Relaxed structures from a DFT study of a C vacancy near the interface of nitrided SiO2 on the polar faces of 4H-SiC

They can include metastable forms and reference structures, such as a clean host or a free molecule. Learned potentials proposed many of the starting structures, and made any amorphous part.

A periodic cell (C82H3N13O62Si122, charge -1, net moment 1 μB), relaxed in r2SCAN:
282
Lattice="11.0972 0 0 -0.4268 11.089 0 -0.4669 -0.38 26.8402" pbc="T T T"
C 7.99 0.714 0.559
C 1.98 2.017 0.699
C 0.12 7.97 0.664
C 10.116 2.968 0.807
C 1.247 5.104 0.839
N 5.022 1.277 0.932
N 4.119 3.984 0.879
N 8.405 8.886 0.888
N 5.455 9.547 0.912
N 2.444 10.297 0.925
N 10.545 10.99 0.909
N 7.079 3.554 0.988
N 9.138 5.874 1.009
C 4.491 6.421 1.045
Si 5.675 4.818 1.08
Si 1.92 8.614 1.086
Si 9.73 1.16 1.315
Si 10.042 9.325 1.306
Si 7.128 10.058 1.278
Si 1.562 0.333 1.374
Si 6.678 1.899 1.364
Si 3.734 2.416 1.36
Si 0.769 3.352 1.406
Si 8.702 4.152 1.421
Si 3.083 5.338 1.401
Si -0.21 6.267 1.445
Si 7.948 7.237 1.446
Si 4.163 10.701 1.379
Si 5.487 7.824 1.457
C 2.065 8.436 3.075
C 9.702 1.135 3.219
C 5.887 4.833 3.18
C 10.157 9.235 3.214
C 7.165 10.035 3.218
C 1.599 0.361 3.257
C 6.722 1.833 3.251
C 3.724 2.534 3.262
C 0.764 3.323 3.279
C 8.842 4.087 3.293
C 2.923 5.497 3.283
C -0.102 6.274 3.293
C 8.028 7.079 3.328
C 5.098 7.793 3.319
C 4.162 10.701 3.263
Si 5.453 3.106 3.833
Si 1.639 6.744 3.827
Si 3.753 8.971 3.834
Si 0.774 9.699 3.818
Si 6.295 0.128 3.89
Si 3.313 0.836 3.901
Si 0.32 1.595 3.878
Si 8.416 2.354 3.88
Si 2.479 3.791 3.904
Si 10.559 4.551 3.9
Si 7.555 5.328 3.878
Si 4.639 6.04 3.858
Si 9.728 7.528 3.907
Si 6.766 8.311 3.946
Si 8.871 10.49 3.856
C 0.769 9.709 5.74
C 6.298 0.124 5.795
C 3.316 0.852 5.794
C 0.325 1.595 5.775
C 8.433 2.343 5.78
C 5.454 3.092 5.758
C 2.469 3.811 5.793
C 10.572 4.558 5.79
C 7.575 5.32 5.786
C 4.611 6.045 5.776
C 1.621 6.775 5.752
C 9.726 7.526 5.798
C 6.742 8.285 5.83
C 3.731 8.984 5.762
C 8.869 10.474 5.765
Si 1.608 0.35 6.379
Si 9.714 1.106 6.388
Si 6.723 1.857 6.397
Si 3.756 2.587 6.392
Si 0.759 3.324 6.396
Si 8.851 4.081 6.387
Si 5.875 4.814 6.4
Si 2.907 5.549 6.383
Si -0.091 6.292 6.388
Si 8.015 7.035 6.419
Si 5.021 7.765 6.403
Si 2.038 8.488 6.398
Si 10.154 9.245 6.396
Si 7.161 9.999 6.424
Si 4.163 10.707 6.406
C 1.604 0.351 8.271
C 9.711 1.1 8.274
C 6.726 1.858 8.3
C 3.757 2.594 8.283
C 0.757 3.328 8.286
C 8.85 4.083 8.272
C 5.87 4.813 8.304
C 2.9 5.554 8.28
C -0.104 6.298 8.278
C 8.011 7.034 8.318
C 5.014 7.767 8.308
C 2.027 8.497 8.311
C 10.147 9.253 8.301
C 7.153 9.994 8.317
C 4.161 10.714 8.311
Si -0.096 -0.112 8.926
Si 8.007 0.629 8.932
Si 5.018 1.357 8.929
Si 2.056 2.07 8.874
Si 10.114 2.834 8.86
Si 7.151 3.588 8.925
Si 4.166 4.32 8.934
Si 1.189 5.087 8.881
Si 9.295 5.796 8.926
Si 6.295 6.538 8.936
Si 3.31 7.268 8.946
Si 0.316 8.011 8.942
Si 8.438 8.765 8.935
Si 5.442 9.485 8.942
Si 2.45 10.221 8.944
C 2.062 2.063 10.744
C 10.105 2.833 10.716
C -0.092 -0.101 10.839
C 8.006 0.633 10.835
C 5.01 1.36 10.833
C 7.156 3.594 10.829
C 1.185 5.102 10.752
C 9.294 5.796 10.837
C 6.294 6.541 10.84
C 8.434 8.775 10.836
C 5.432 9.479 10.849
C 4.164 4.325 10.855
C 3.297 7.265 10.864
C 0.298 8.012 10.862
C 2.439 10.221 10.866
Si 0.751 3.33 11.15
Si 9.726 1.141 11.435
Si 6.716 1.871 11.44
Si 8.883 4.061 11.436
Si 8.009 7.043 11.436
Si 1.606 0.39 11.495
Si 3.722 2.596 11.456
Si 5.883 4.819 11.475
Si 2.861 5.538 11.492
Si -0.1 6.272 11.49
Si 5.003 7.748 11.491
Si 2.001 8.488 11.492
Si 10.136 9.277 11.476
Si 7.137 9.997 11.454
Si 4.156 10.72 11.46
C 0.75 3.327 12.879
C 9.739 1.17 13.34
C 6.697 1.884 13.314
C 8.013 7.057 13.307
C 7.122 10.009 13.347
C 3.703 2.61 13.372
C 8.915 4.049 13.361
C 5.92 4.832 13.398
C 2.837 5.504 13.444
C 4.981 7.724 13.419
C 1.978 8.481 13.387
C 10.124 9.313 13.392
C 4.148 10.709 13.357
C 1.605 0.416 13.494
C -0.114 6.252 13.458
Si 6.264 0.16 13.949
Si 0.372 1.838 13.902
Si 8.419 2.358 13.928
Si 2.228 3.734 13.896
Si -0.361 4.381 13.905
Si 7.68 5.331 13.932
Si 3.694 8.981 13.94
Si 3.345 0.887 14.006
Si 5.436 3.129 13.991
Si 9.69 7.584 13.966
Si 6.712 8.263 13.974
Si 8.815 10.556 13.951
Si 4.568 5.966 14.056
Si 1.576 6.729 14.116
Si 0.728 9.746 14.075
C 0.746 3.299 15.202
H 6.724 8.256 15.456
O 3.642 0.974 15.634
O 8.397 2.196 15.571
O 7.978 5.455 15.551
O 3.494 8.94 15.567
O 8.555 10.745 15.59
N 6.302 0.416 15.697
O 4.572 5.698 15.701
N 9.516 7.786 15.68
N 5.384 3.112 15.757
N 0.739 9.445 15.829
N 1.627 6.805 15.914
Si 7.923 0.763 16.2
Si 5.058 1.474 16.297
H 0.73 3.276 16.291
Si 2.134 8.454 16.311
Si 8.996 6.336 16.451
Si 5.023 4.51 16.732
Si -0.628 8.807 16.709
O 10.363 5.467 16.767
Si 0.602 6.295 17.258
O 6.13 5.185 17.722
O 7.897 0.89 17.78
O 3.911 3.956 17.82
O 8.216 6.804 17.76
O 0.01 7.734 17.759
O 2.581 8.471 17.842
O 9.743 9.736 17.825
O 4.886 1.532 17.914
Si 6.873 6.369 18.534
Si 3.983 2.619 18.748
O 1.098 5.729 18.728
O 5.945 7.692 18.699
O 0.269 0.692 18.82
O 2.491 2.045 18.973
Si 9.991 10.517 19.216
Si 7.6 0.421 19.29
O 6.023 10.359 19.344
Si 2.456 8.919 19.375
O 2.085 10.492 19.381
Si 1.702 0.792 19.578
O 8.989 -0.189 19.802
Si 5.527 8.853 19.756
O 7.433 5.827 19.938
O 3.935 8.811 20.006
O 7.378 1.775 20.142
Si 0.648 6.48 20.149
O 1.387 7.946 20.109
O 4.624 2.842 20.202
O 10.108 6.272 20.317
O -0.401 9.853 20.552
O 8.893 3.912 20.932
Si 8.735 5.542 20.858
O 1.38 0.908 21.175
O 6.212 8.44 21.152
Si 7.866 2.727 21.376
O 1.242 5.894 21.541
Si 5.076 2.659 21.742
Si 0.182 10.704 21.83
O 6.497 3.433 21.921
O 5.44 1.129 22.153
O 7.612 10.356 22.188
O 8.31 6.076 22.315
O 8.572 1.809 22.51
Si 6.555 9.191 22.529
O 3.868 3.136 22.687
O 10.5 0.069 22.779
O 1.248 9.913 22.761
Si 8.936 0.312 23.024
Si 1.171 5.811 23.158
O 5.247 9.847 23.203
Si 5.241 0.277 23.519
O 1.621 4.299 23.481
O 7.163 8.124 23.535
Si 7.496 6.555 23.614
O -0.311 6.12 23.715
O 3.664 0.323 23.776
O 6.149 5.712 23.885
Si 2.986 3.593 23.964
O 2.151 6.804 23.97
Si 2.05 10.38 24.107
O 8.578 -0.002 24.584
O 6.1 0.853 24.785
O 3.901 4.615 24.776
O 2.779 9.146 24.798
O 8.443 6.452 24.901
O 2.501 2.432 24.96
O 1.46 0.047 25.105
Si 5.099 5.625 25.121
Si 9.966 6.032 25.12
O -0.145 2.077 25.21
Si 2.865 7.598 25.187
O 8.223 2.358 25.345
O 4.405 7.102 25.259
Si 7.561 0.86 25.535
O 9.942 4.442 25.467
Si 1.335 1.567 25.672
Si 9.684 2.887 25.836
O -0.431 7.155 26.094
O 5.841 5.083 26.439
H 0.802 4.7 26.587
O 2.188 7.482 26.662

A periodic cell (C82H3N13O62Si122, charge +2), relaxed in r2SCAN:
282
Lattice="11.0972 0 0 -0.4268 11.089 0 -0.4669 -0.38 26.8402" pbc="T T T"
C 7.981 0.717 0.539
C 2.023 2.059 0.709
C 3.347 7.271 0.721
C 0.24 7.951 0.689
C 10.125 2.959 0.787
N 5.006 1.378 0.909
N 7.083 3.666 0.943
C 1.213 5.067 0.86
O 6.338 6.61 0.939
N 8.351 8.769 0.879
N 5.422 9.529 0.871
N 2.459 10.247 0.936
N 10.539 10.975 0.888
N 4.212 4.32 0.952
N 9.199 5.85 0.984
Si 9.728 1.147 1.312
Si 6.675 1.908 1.346
Si 10.057 9.294 1.295
Si 7.109 10.025 1.272
Si 1.575 0.324 1.371
Si 3.756 2.583 1.358
Si 0.76 3.338 1.43
Si 8.783 4.148 1.44
Si 8.052 7.105 1.43
Si 5.025 7.88 1.38
Si 2.015 8.559 1.359
Si 4.135 10.76 1.371
Si 5.827 4.748 1.467
Si 2.934 5.522 1.452
Si -0.162 6.264 1.47
C 1.579 0.385 3.247
C 9.685 1.147 3.207
C 6.711 1.881 3.227
C 3.713 2.609 3.243
C 4.992 7.792 3.231
C 1.998 8.505 3.238
C 10.124 9.246 3.199
C 7.131 10.045 3.185
C 4.147 10.746 3.245
C 0.745 3.343 3.288
C 8.829 4.102 3.292
C 5.857 4.866 3.288
C 2.88 5.573 3.3
C -0.128 6.295 3.309
C 7.965 7.07 3.271
Si 6.279 0.16 3.885
Si 3.287 0.882 3.895
Si 0.3 1.614 3.892
Si 8.411 2.365 3.895
Si 5.423 3.099 3.9
Si 2.448 3.836 3.923
Si 10.548 4.568 3.931
Si 7.564 5.341 3.936
Si 4.571 6.079 3.932
Si 1.585 6.796 3.921
Si 9.691 7.551 3.912
Si 6.703 8.322 3.891
Si 3.703 9.031 3.893
Si 0.72 9.748 3.883
Si 8.842 10.502 3.853
C 8.838 10.491 5.75
C 6.277 0.153 5.776
C 3.291 0.886 5.78
C 0.301 1.617 5.774
C 8.412 2.363 5.778
C 5.433 3.111 5.778
C 2.447 3.844 5.795
C 10.548 4.579 5.799
C 7.556 5.337 5.801
C 4.579 6.075 5.799
C 1.585 6.8 5.798
C 9.685 7.547 5.788
C 6.696 8.296 5.777
C 3.711 9.018 5.781
C 0.726 9.745 5.77
Si 1.581 0.381 6.405
Si 9.691 1.121 6.401
Si 6.709 1.874 6.421
Si 3.727 2.612 6.418
Si 0.735 3.344 6.417
Si 8.834 4.094 6.416
Si 5.852 4.836 6.434
Si 2.872 5.572 6.428
Si -0.13 6.313 6.42
Si 7.979 7.061 6.432
Si 4.994 7.797 6.434
Si 2.005 8.524 6.434
Si 10.117 9.269 6.419
Si 7.131 10.015 6.417
Si 4.142 10.745 6.423
C 1.585 0.375 8.277
C 9.69 1.115 8.272
C 6.706 1.875 8.303
C 3.734 2.614 8.288
C 0.736 3.347 8.288
C 8.827 4.099 8.28
C 5.848 4.832 8.311
C 2.877 5.573 8.296
C -0.134 6.319 8.288
C 7.981 7.055 8.313
C 4.993 7.788 8.313
C 2.005 8.521 8.322
C 10.119 9.27 8.304
C 7.127 10.007 8.3
C 4.14 10.739 8.31
Si -0.116 -0.095 8.941
Si 7.987 0.641 8.941
Si 4.998 1.378 8.946
Si 2.035 2.089 8.894
Si 10.094 2.848 8.875
Si 7.132 3.603 8.944
Si 1.163 5.105 8.9
Si 9.268 5.815 8.943
Si 8.413 8.783 8.948
Si 4.144 4.337 8.957
Si 6.272 6.557 8.954
Si 3.287 7.29 8.967
Si 0.291 8.032 8.96
Si 5.421 9.507 8.955
Si 2.43 10.246 8.962
C 10.087 2.846 10.72
C -0.109 -0.088 10.842
C 7.989 0.643 10.832
C 4.993 1.376 10.835
C 2.045 2.078 10.751
C 7.139 3.607 10.833
C 1.165 5.116 10.757
C 9.271 5.81 10.839
C 6.275 6.554 10.844
C 8.415 8.788 10.836
C 5.415 9.494 10.849
C 4.147 4.338 10.859
C 3.28 7.28 10.868
C 0.28 8.027 10.864
C 2.424 10.239 10.867
Si 0.733 3.344 11.163
Si 9.71 1.153 11.446
Si 6.701 1.882 11.45
Si 8.866 4.073 11.45
Si 7.99 7.057 11.449
Si 1.589 0.404 11.511
Si 3.704 2.609 11.471
Si 5.865 4.831 11.488
Si 2.846 5.549 11.501
Si -0.121 6.286 11.5
Si 4.987 7.761 11.504
Si 1.985 8.506 11.498
Si 10.119 9.29 11.486
Si 7.121 10.009 11.463
Si 4.141 10.736 11.47
C 0.735 3.337 12.886
C 9.726 1.179 13.343
C 6.685 1.891 13.316
C 7.998 7.066 13.312
C 7.113 10.017 13.348
C 3.689 2.618 13.377
C 8.902 4.059 13.368
C 5.904 4.839 13.4
C 2.828 5.511 13.437
C 4.969 7.732 13.424
C 1.968 8.495 13.381
C 10.113 9.319 13.395
C 4.138 10.72 13.357
C 1.591 0.424 13.499
C -0.128 6.261 13.452
Si 0.359 1.847 13.911
Si 8.407 2.366 13.937
Si 2.214 3.743 13.902
Si -0.373 4.39 13.914
Si 7.661 5.338 13.936
Si 3.685 8.993 13.939
Si 6.257 0.166 13.952
Si 3.333 0.895 14.012
Si 5.423 3.134 13.995
Si 9.675 7.591 13.971
Si 6.699 8.273 13.983
Si 8.807 10.561 13.954
Si 4.555 5.972 14.066
Si 1.569 6.741 14.088
Si 0.716 9.753 14.083
C 0.738 3.307 15.207
H 6.711 8.269 15.464
O 3.637 0.972 15.637
O 8.39 2.196 15.578
O 7.942 5.461 15.554
O 3.488 8.956 15.564
O 8.561 10.741 15.592
N 6.305 0.409 15.697
O 4.566 5.69 15.711
N 9.5 7.781 15.687
N 5.379 3.105 15.758
N 0.732 9.436 15.835
N 1.635 6.806 15.868
Si 7.927 0.756 16.199
Si 5.059 1.463 16.292
H 0.722 3.28 16.297
Si 2.134 8.448 16.298
Si 8.988 6.32 16.442
Si 5.016 4.495 16.736
O 10.363 5.445 16.701
Si -0.625 8.781 16.715
Si 0.613 6.261 17.172
O 6.128 5.148 17.742
O 0.027 7.683 17.741
O 7.924 0.861 17.783
O 3.907 3.931 17.829
O 8.244 6.743 17.789
O 2.592 8.422 17.829
O 4.9 1.506 17.911
O 9.754 9.69 17.853
Si 6.884 6.328 18.537
O 1.163 5.654 18.604
Si 3.987 2.584 18.732
O 5.962 7.653 18.701
O 0.27 0.656 18.868
O 2.509 1.993 18.992
Si 9.999 10.47 19.238
Si 7.616 0.371 19.275
O 6.029 10.322 19.339
Si 2.465 8.854 19.359
O 2.07 10.42 19.39
Si 1.721 0.739 19.586
Si 5.527 8.819 19.733
O 8.994 -0.237 19.828
O 7.438 5.806 19.971
Si 0.696 6.376 20.009
O 3.941 8.764 20.006
O 1.43 7.838 20.108
O 7.377 1.715 20.151
O 4.642 2.799 20.195
O 10.159 6.189 20.162
O -0.391 9.796 20.581
Si 8.814 5.486 20.754
O 8.92 3.86 20.894
O 6.2 8.415 21.15
O 1.434 0.845 21.2
Si 7.911 2.67 21.349
O 1.243 5.649 21.375
Si 5.136 2.553 21.693
Si 0.217 10.652 21.834
O 6.535 3.344 21.939
O 5.43 1.015 22.13
O 7.654 10.306 22.219
O 8.588 6.076 22.257
O 8.628 1.771 22.499
Si 6.582 9.155 22.508
O 3.969 3.055 22.704
O 10.553 0.025 22.812
O 1.27 9.863 22.803
Si 8.991 0.279 23.016
Si 1.335 5.748 22.965
O 5.307 9.779 23.279
Si 5.281 0.215 23.527
O 1.806 4.311 23.522
Si 7.825 6.588 23.539
O 2.488 6.798 23.463
O 7.176 8.031 23.481
O -0.016 6.161 23.739
O 3.72 0.211 23.882
O 6.594 5.517 23.914
Si 3.118 3.522 23.963
Si 2.042 10.333 24.146
Si 5.154 5.752 24.439
O 8.634 0.001 24.594
O 4.19 4.563 24.723
O 4.673 7.224 24.718
O 6.142 0.871 24.758
O 8.734 6.624 24.843
Si 3.02 7.496 24.807
O 2.631 9.025 24.903
O 1.503 0.072 25.14
O 2.632 2.46 25.053
Si 10.211 6.062 25.099
O -0.063 2.137 25.201
O 8.263 2.381 25.338
O 9.995 4.479 25.433
Si 7.602 0.871 25.498
Si 1.395 1.596 25.684
Si 9.734 2.915 25.805
O 2.627 6.677 26.143
O -0.19 7.142 26.123
H 0.804 4.683 26.611

A periodic cell (C82H3N13O62Si122, charge +4), relaxed in r2SCAN:
282
Lattice="11.0972 0 0 -0.4268 11.089 0 -0.4669 -0.38 26.8402" pbc="T T T"
O 6.145 6.119 0.332
C 7.975 0.712 0.503
C 2 2.055 0.688
C 10.122 2.966 0.725
C 3.259 7.271 0.656
C 0.229 7.961 0.657
C 1.21 5.054 0.815
N 8.365 8.797 0.829
N 5.378 9.597 0.839
N 4.981 1.39 0.886
N 7.084 3.588 0.891
N 4.143 4.258 0.939
N 9.25 5.835 0.942
N 2.43 10.263 0.922
N 10.532 10.994 0.853
Si 10.077 9.33 1.242
Si 7.092 10.05 1.221
Si 1.554 0.346 1.331
Si 9.714 1.161 1.254
Si 6.668 1.887 1.299
Si 3.711 2.575 1.328
Si 5.796 4.699 1.284
Si 4.814 8.037 1.328
Si 1.969 8.588 1.342
Si 4.093 10.813 1.332
Si 0.747 3.33 1.382
Si 8.769 4.117 1.373
Si 2.921 5.496 1.402
Si -0.122 6.254 1.419
Si 8.272 7.16 1.395
C 7.114 10.05 3.138
C 1.558 0.391 3.222
C 9.671 1.153 3.165
C 6.693 1.875 3.192
C 3.689 2.603 3.223
C 8.814 4.101 3.237
C 5.844 4.877 3.161
C 7.928 7.065 3.186
C 4.975 7.795 3.152
C 1.976 8.515 3.22
C 10.111 9.255 3.158
C 4.122 10.757 3.218
C 0.727 3.346 3.253
C 2.861 5.574 3.258
C -0.134 6.295 3.269
Si 6.257 0.167 3.843
Si 8.391 2.365 3.844
Si 5.405 3.11 3.828
Si 7.534 5.325 3.849
Si 4.561 6.067 3.847
Si 6.68 8.337 3.813
Si 8.825 10.512 3.804
Si 3.263 0.89 3.869
Si 0.282 1.621 3.852
Si 2.43 3.836 3.881
Si 10.531 4.567 3.881
Si 1.576 6.797 3.882
Si 9.698 7.558 3.856
Si 3.672 9.051 3.854
Si 0.702 9.762 3.853
C 6.26 0.154 5.742
C 0.284 1.62 5.745
C 8.396 2.365 5.738
C 5.418 3.119 5.728
C 7.537 5.338 5.735
C 4.567 6.076 5.736
C 9.663 7.547 5.739
C 6.68 8.296 5.714
C 3.698 9.018 5.747
C 0.708 9.749 5.746
C 8.82 10.494 5.711
C 3.274 0.887 5.76
C 2.429 3.847 5.763
C 10.53 4.58 5.76
C 1.57 6.802 5.766
Si 1.563 0.386 6.372
Si 9.674 1.124 6.357
Si 6.691 1.879 6.371
Si 3.713 2.617 6.373
Si 0.719 3.346 6.375
Si 8.816 4.096 6.362
Si 5.837 4.838 6.376
Si 2.862 5.573 6.379
Si -0.146 6.31 6.373
Si 7.958 7.058 6.372
Si 4.982 7.793 6.378
Si 1.988 8.524 6.395
Si 10.097 9.273 6.375
Si 7.114 10.014 6.366
Si 4.128 10.747 6.386
C 9.672 1.116 8.24
C 8.809 4.104 8.24
C 1.568 0.377 8.256
C 6.687 1.878 8.267
C 3.72 2.618 8.259
C 0.72 3.351 8.259
C 5.834 4.835 8.27
C 2.866 5.576 8.261
C -0.151 6.322 8.253
C 7.964 7.056 8.269
C 4.979 7.788 8.273
C 1.991 8.524 8.294
C 10.101 9.269 8.271
C 7.11 10.005 8.264
C 4.124 10.739 8.283
Si 10.078 2.848 8.837
Si -0.132 -0.098 8.911
Si 7.971 0.638 8.903
Si 4.985 1.375 8.915
Si 2.022 2.09 8.866
Si 7.118 3.603 8.906
Si 4.135 4.338 8.923
Si 1.153 5.107 8.864
Si 9.254 5.815 8.905
Si 6.261 6.555 8.917
Si 3.277 7.288 8.933
Si 0.278 8.03 8.928
Si 8.398 8.78 8.912
Si 5.408 9.502 8.921
Si 2.418 10.244 8.936
C 2.033 2.077 10.735
C 10.066 2.85 10.689
C 1.15 5.124 10.73
C -0.126 -0.087 10.818
C 7.968 0.645 10.802
C 4.975 1.378 10.812
C 7.122 3.611 10.804
C 4.133 4.342 10.835
C 9.255 5.814 10.809
C 6.26 6.558 10.815
C 3.265 7.282 10.842
C 0.261 8.028 10.837
C 8.398 8.792 10.807
C 5.396 9.494 10.823
C 2.406 10.24 10.847
Si 0.703 3.361 11.139
Si 9.686 1.162 11.425
Si 6.678 1.893 11.436
Si 8.843 4.085 11.431
Si 7.97 7.067 11.432
Si 7.096 10.017 11.447
Si 1.567 0.409 11.506
Si 3.685 2.619 11.464
Si 5.844 4.84 11.477
Si 2.824 5.557 11.492
Si -0.144 6.295 11.487
Si 4.965 7.767 11.492
Si 1.96 8.509 11.487
Si 10.097 9.295 11.472
Si 4.118 10.743 11.462
C 0.734 3.321 12.863
C 9.714 1.176 13.317
C 6.673 1.893 13.299
C 8.895 4.053 13.344
C 7.989 7.068 13.291
C 7.097 10.017 13.327
C 4.126 10.718 13.347
C 3.683 2.62 13.364
C 5.899 4.839 13.384
C 2.819 5.507 13.43
C -0.138 6.252 13.436
C 4.959 7.728 13.409
C 1.955 8.483 13.366
C 10.102 9.317 13.375
C 1.582 0.417 13.487
Si 0.337 1.847 13.906
Si 8.39 2.37 13.936
Si 2.192 3.747 13.908
Si -0.389 4.394 13.921
Si 7.651 5.347 13.937
Si 3.663 8.993 13.945
Si 8.789 10.562 13.947
Si 6.239 0.175 13.966
Si 3.319 0.901 14.031
Si 5.409 3.144 14.017
Si 9.655 7.601 13.983
Si 6.683 8.278 13.982
Si 4.542 5.974 14.088
Si 1.544 6.74 14.116
Si 0.698 9.747 14.097
C 0.711 3.306 15.195
O 7.948 5.467 15.539
H 6.695 8.275 15.46
O 3.637 0.983 15.641
O 8.388 2.192 15.563
O 3.465 8.949 15.559
O 8.551 10.741 15.571
N 6.296 0.425 15.696
O 4.57 5.686 15.716
N 9.479 7.793 15.686
N 5.371 3.116 15.761
N 0.721 9.424 15.826
N 1.617 6.795 15.879
Si 7.926 0.754 16.21
Si 5.053 1.48 16.329
H 0.69 3.28 16.283
Si 2.121 8.436 16.324
Si 8.984 6.321 16.458
O 10.364 5.445 16.672
Si 10.452 8.796 16.737
Si 5.028 4.504 16.779
Si 0.592 6.255 17.224
O 6.169 5.134 17.747
O 0.001 7.686 17.738
O 7.944 0.842 17.78
O 8.256 6.734 17.803
O 2.575 8.38 17.841
O 4.917 1.546 17.94
O 3.914 3.942 17.852
O 9.771 9.73 17.861
Si 6.914 6.303 18.594
O 1.094 5.646 18.658
O 5.966 7.612 18.706
Si 3.998 2.611 18.802
O 0.265 0.676 18.921
O 2.531 1.977 19.006
Si 7.605 0.343 19.275
O 6.017 10.297 19.276
O 2.051 10.397 19.347
Si 10.002 10.481 19.284
Si 2.453 8.833 19.38
Si 1.736 0.727 19.612
Si 5.527 8.8 19.723
O 8.974 -0.271 19.844
O 7.496 5.774 20.004
O 3.939 8.749 19.991
O 7.359 1.695 20.12
Si 0.706 6.342 20.12
O 1.407 7.826 20.121
O 4.612 2.873 20.269
O 10.18 6.15 20.385
O -0.38 9.8 20.611
O 8.974 3.774 20.897
Si 8.804 5.403 20.892
O 6.222 8.421 21.116
O 1.501 0.805 21.229
Si 7.937 2.602 21.343
O 1.398 5.636 21.423
Si 5.172 2.634 21.765
O 6.614 3.351 21.938
Si 0.267 10.625 21.873
O 5.43 1.064 22.11
O 7.823 10.059 22.31
O 8.406 5.817 22.42
O 8.594 1.618 22.457
Si 6.595 9.047 22.529
O 1.315 9.819 22.833
O 10.621 0.026 22.857
O 4.147 3.181 22.884
Si 9.041 0.169 23.027
Si 1.538 5.801 23.014
O 5.365 9.814 23.243
Si 5.306 0.237 23.489
O 2.68 6.884 23.459
O 6.937 7.814 23.478
O 2.005 4.418 23.684
O 0.146 6.215 23.73
Si 7.729 6.461 23.719
O 3.751 0.221 23.858
Si 3.32 3.642 24.169
Si 2.105 10.317 24.16
O 8.665 -0.023 24.618
O 6.721 5.493 24.59
O 6.162 0.893 24.732
O 8.889 6.847 24.759
Si 3.17 7.513 24.849
O 2.75 9.05 24.945
Si 10.287 6.134 25.019
O 1.552 0.085 25.135
O 2.719 2.476 25.114
O 4.312 4.571 25.092
O -0.006 2.205 25.165
O 4.75 7.204 25.16
O 8.3 2.393 25.279
Si 7.622 0.892 25.444
O 9.98 4.548 25.367
Si 5.373 5.725 25.407
Si 1.444 1.622 25.638
Si 9.762 2.965 25.722
O 2.483 6.72 26.125
O -0.143 7.167 26.124
H 0.798 4.673 26.565
